Calculated properties

Co$_{7}$Nb$_{2}$ in C2/m, ε$_{biax}$ = +1.6% in the (100) plane | MGGAC | net spin moment: 1.07 Bohr magnetons per atom
GePoTe in P2$_{1}$/m | rMS-RPBEl (remark: doubtful) | density of states N(E) averaged over approximately E$_{F}$ ± 0.2 eV: 0.397 states/eV per atom
FeLa$_{2}$MgO$_{6}$ in C2/m, external pressure of 6 GPa | SCAN | net spin moment: 0.20 Bohr magnetons per atom
Ga3PAsSb in P3m1, P3m1 order with 8% unlike pairs | r2SCAN | average volume per atom: 23.9 Å^3/atom
In$_{3}$PtAg in P2/m | mBEEF | density of states N(E) averaged over approximately E$_{F}$ ± 0.2 eV: 0.245 states/eV per atom
Al$_{2}$Ca$_{2}$Se$_{3}$Te$_{2}$ in P$\bar{3}$m1 | DD-r2SCANH | theoretical minimum direct band gap: 3.205 eV
C15 TaCo2 in Fd-3m | PBEsol | density of states N(E) averaged over approximately E$_{F}$ ± 0.2 eV: 1.400 states/eV per atom | DOS spin polarization near E$_{F}$: -16.27 % | isotropic shear modulus μ (Hill approximation): 139.4 GPa | Hill Young's modulus E$_{H}$: 357.1 GPa | elastic stiffness coefficient c$_{11}$: 427.6 GPa | elastic stiffness coefficient c$_{12}$: 193.5 GPa
W3SeS in Cmcm | rev-vdW-DF2 (remark: doubtful) | density of states N(E) averaged over approximately E$_{F}$ ± 0.2 eV: 0.728 states/eV per atom
ordered Hg$_{0.375}$Zn$_{0.625}$S$_{0.75}$Te$_{0.25}$ in P3m1, uniaxial strain ∥ [0001]: -1% | revPBE0 | theoretical bandgap energy: 1.36 eV
Ru$_{2}$LaSi in Cmcm | r2SCAN | longest Si bond length in the first coordination shell: 2.503 Å
Ga$_{3}$Al$_{3}$Zn$_{2}$Fe in P$\bar{6}$2m | MS-B86bl | density of states N(E) averaged over approximately E$_{F}$ ± 0.2 eV: 0.448 states/eV per atom
MgZn2Se2Te in P3m1 | HSE06 | theoretical bandgap energy: 1.37 eV